Simulation summary

CdTe (Pnma) by optB88-vdW -> theoretical smallest direct gap 0.928 eV [lab value: CdTe (zinc blende, F-43m): band gap = 1.5 eV]
Nb₃Ru (Pm3̄n), -0.5% uniaxial strain along [111] by r2SCAN+rVV10 -> theoretical band gap 0.00 eV
VPtSe₂Te₂, 2D sheet by optB86b-vdW -> density of states within about 0.2 eV of the Fermi level 0.554 states/eV per atom, spin polarisation near the Fermi level 44.75 %, largest spin moment on one atom 0.858 μB
Nb₃VSe₁₀ (Pm) by rev-vdW-DF2 -> volume 25.4 Å³ per atom
B4N3P (Amm2) by RPA@r2SCAN -> formation energy -0.60 eV per atom
Rb2CaSe2O8 (R-3m), -0.75% biaxial strain in the (0001) plane by HSE06 -> lattice constant a 5.698 Å, lattice constant c 21.95 Å, density 4.011 g/cm³, mean distance to the nearest neighbour 1.864 Å, shortest distance from Ca to its first shell of neighbours 2.523 Å, longest distance from Ca to its first shell of neighbours 2.523 Å
KMgBiI6 (P312), at 3 GPa by rSCAN -> volume 37.9 Å³ per atom
Cd₂SeTe (P3m1), +4.5% shear strain between [0001] and [11-20] by RS-DDH -> theoretical smallest direct gap 1.061 eV